DFT (r2SCAN) gives Pt4Cu3AgBi8 in P-3m1 a ΔEf of -0.12 eV per atom.